BiAs (R3); r2SCAN+rVV10; ρ_calc: 7.86 g/cm3; energy above the convex hull of competing phases: 89 meV atom⁻¹; cohesive energy: 2.76 eV atom⁻¹; density of states at the Fermi energy: 0.14 per eV per atom
NaBaB6Se (C2221, #20); r2SCAN; ρ_calc: 3.79 g/cm3; cohesive energy: 5.39 eV atom⁻¹
ThCoGa (P4/nmm, #129); r2SCAN; bulk modulus B: 78 GPa
V2O5 (C2/m); r2SCAN+rVV10; electron self-trapping energy: 0.14 eV; electron polaron level below the CBM: 0.44 eV
LaAg2AlS4 (I222); DD-r2SCANH with spin-orbit coupling; calculated E_gap: 1.35 eV
PdTi39N40 (I4, #79), neutral nitrogen vacancy defect (VN), μ_N at the N-rich limit; r2SCAN; defect formation enthalpy ΔH_f: -3.47 eV
NaSr4SiS4 (Ccce, #68); HSE06; calculated direct band gap: 1.75 eV; calculated E_gap with SO coupling: 1.52 eV
nickel sulfate (Cmcm, #63); r2SCAN; formation energy per atom: -1.41 eV atom⁻¹ [expt.: formation enthalpy = -873.2 kJ/mol, or -1.508 eV/atom (orthorhombic, 298 K)]
K24AgBi7Cl48 (P-1, #2); HSEsol; magnetic moment per atom: 0.00 μB per atom
KLa2Te3 (P63/mmc, #194); PBEsol; magnetic moment per atom: 0.00 μB per atom
AuTaWO6 (C2221, #20); r2SCAN+U; atomic volume: 13.7 Å^3/atom
CdBeSe2 (I-42d, #122); r2SCAN+rVV10; calculated direct band gap: 2.31 eV
LiPb4GdTh6Cl36 (P-3, #147); r2SCAN+rVV10 (remark: the magnetic order is undecided); highest magnetic moment on any atom: 6.95 μ_B; saturation magnetization: 0.06 T; magnetic energy difference ΔE = E_other − E_FM (lowest-energy other order): 0.0 meV per magnetic atom
Zn11Fe6Ti6O32 (C2/m); r2SCAN+U; magnetic moment per atom: 0.00 μB per atom
InPO3 (P21, #4); G0W0 from r2SCAN; one-shot GW band gap: 4.33 eV
(NO2)8(PBrF5)(PF6)7 (Cmm2); HSE06+D3; magnetic moment per atom: 0.00 μB per atom